First-principles data

crystal  symmetry  system  functional  remark  result
hexagonal Ge$_3$Hf$_3$N$_8$  P$\bar{6}$  under biaxial strain of -3% in the (0001) plane  PET-OMat-S+D3(BJ) (machine-learned potential)  -  strain energy 18.63 meV/atom; average in-plane stress (σ$_{xx}$ + σ$_{yy}$)/2 (tensile > 0) -6.437 GPa
orthorhombic VNb$_2$KO$_8$  Pmmn  -  PBE+U  -  largest on-site spin moment 0.000 μ_B
monoclinic HfGa$_4$GeSi$_2$O$_{14}$  Cm  -  WC  doubtful: it includes the strain energy of another functional's geometry  E$_f$ -2.24 eV atom⁻¹
orthorhombic Nb$_4$TiHf$_2$N$_7$  Imm2  applied [100]–[001] shear of +2.25%  MS2  -  density of states within about 0.4 eV of the Fermi energy 0.403 states/eV per atom
orthorhombic MoWCr$_2$N$_4$  Pmm2  -  PBEsol  -  net magnetic moment μ 0.20 μB per atom
rhombohedral AgNiAl$_2$  R3m  -  vdW-DF-C09  doubtful: it includes the strain energy of another functional's geometry  E$_f$ -0.06 eV atom⁻¹
trigonal ReMo$_2$TaS$_8$  P3m1  -  SevenNet-l3i5 (machine-learned potential)  doubtful: it includes the strain energy of another functional's geometry  E$_f$ -0.75 eV atom⁻¹
rhombohedral Cd$_2$OSe  R$\bar{3}$m  -  revPBE  -  density of states within about 0.2 eV of the Fermi energy 0.163 states/eV per atom; Fermi-surface average of v$_F$ 3.068 10⁵ m/s